DFT results

When polar orthorhombic zirconium(IV) oxide (+3% biaxial strain parallel to (010), zero out-of-plane strain) is calculated with HSE06 (remark: doubtful), the effective mass of electrons is 1.69 m_e.
When Cs₃KRb₂O₆ in Imm2, orthorhombic (+2.4% (001) biaxial strain) is calculated with r2SCAN+D4, the effective mass of electrons is 0.66 m_e.
We ran non-SCC DFTB+LJ (tight binding) on C₁₈H₁₂F₄ in P1̄, triclinic (ε_[010] = +2%, uniaxial) (remark: doubtful) and found that its effective mass of electrons is 5.43 m_e.
We ran r²SCAN on CsLaS₂ in R3̄m, rhombohedral (-0.8% (112̄0) biaxial strain) (remark: doubtful) and found that its effective mass of electrons is 0.57 m_e.
When C10Br8N2 in P21/c is calculated with r2SCAN+D3(BJ)-ATM (remark: doubtful), the effective mass of electrons is 2.77 m_e.
We ran PBEsol on Ba₃ZrTi₂O₉ in Pmm2, orthorhombic (P = 3 GPa) and found that its effective mass of electrons is 0.71 m_e.
When SrPtSb₂O₆ in R3, rhombohedral is calculated with PBEsol, the effective mass of electrons is 0.91 m_e.
We ran mTASK on C6H3I3 in P212121 (at 6 GPa) and found that its effective mass of electrons is 0.96 m_e.
When Lu₂ScAlO₆ in C2/m, monoclinic (ε_[010] = -3%, uniaxial) is calculated with HSE06, the effective mass of electrons is 0.57 m_e.
When Y2MnS4 in Fd-3m (+3% uniaxial strain along [001]) is calculated with mBEEF, the effective mass of electrons is 0.33 m_e.
When Be2Cd3Se3Te2 in R3m is calculated with PBEsol, the effective mass of electrons is 0.09 m_e.
We ran PBEsol on MgCd₂ZnTe₄ in R3m, rhombohedral and found that its effective mass of electrons is 0.09 m_e.
When Na2SiMoN4 in I-4 (on the lattice of Na2GeMoN4) is calculated with HSE06, the effective mass of electrons is 1.69 m_e.
When Al₂GaPAs₂ in Imm2, orthorhombic (strained +4.5% in shear between [100] and [001]) is calculated with LDA (remark: doubtful: the differences between the cells may be largely numerical noise or rounding), the effective mass of electrons is 0.32 m_e.
When BaMg₃Ge₈O₂₀ in Pm, monoclinic is calculated with SG4, the effective mass of electrons is 0.30 m_e.
When Ga₅AlP₄Sb₂ in Pmm2, orthorhombic is calculated with TM, the effective mass of electrons is 0.17 m_e.
When K2TeI2Br2 in P42/mnm is calculated with r²SCAN, the effective mass of electrons is 0.54 m_e.
When PbZnSeTe in P3m1 is calculated with PBEsol, the effective mass of electrons is 0.36 m_e.
When Hf₂N₂Se in Immm, orthorhombic is calculated with r²SCAN (remark: doubtful), the effective mass of electrons is 0.45 m_e.
We ran vdW-DF-cx on C₈H₁₂N₄ in P1̄, triclinic (remark: doubtful) and found that its effective mass of electrons is 4.73 m_e.
When BaPb3O4 in P-62c is calculated with PBEsol, the effective mass of electrons is 0.32 m_e.
We ran HSE06 on cubic calcium difluoride (uniaxial strain ∥ [111]: +1%, transverse dimensions constant) and found that its effective mass of electrons is 0.55 m_e.
We ran AM05 on PbZn₄Se₅ in I4̄m2, tetragonal and found that its effective mass of electrons is 0.42 m_e.
When Ba₂SeH₂ in I4/mmm, tetragonal is calculated with vdW-DF3-opt2, the effective mass of electrons is 0.45 m_e.
When HfPt₂S₃Se₃ in P3m1, trigonal is calculated with r2SCAN+D3(BJ), the effective mass of electrons is 0.42 m_e.
When Ge₆SSe₃Te₂ in P3m1, trigonal (+3% (0001) biaxial strain) is calculated with r²SCAN, the effective mass of electrons is 0.29 m_e.
When PbAu₂SiSe₄ in I222, orthorhombic (same cell size and shape as BaAu₂SiSe₄) is calculated with PBEsol (remark: doubtful: the gap is so narrow that the bands may be inverted), the effective mass of electrons is 0.27 m_e.
When C₂H₆Hg in P2₁/c, monoclinic (strained +1.12% in shear between [001] and [010]) is calculated with HLE17, the effective mass of electrons is 1.51 m_e.
When LiAuCl₂ in R3̄m, rhombohedral is calculated with HSE06, the effective mass of electrons is 0.58 m_e.
We ran GLLB-SC on CSe2 in P42/mnm and found that its effective mass of electrons is 1.40 m_e.
We ran r²SCAN on Cs₂NiBrCl₅ in I4mm, tetragonal (remark: doubtful) and found that its effective mass of electrons is 1.10 m_e.
When rubidium fluoride in R3m, rhombohedral is calculated with HSE06, the effective mass of electrons is 0.49 m_e.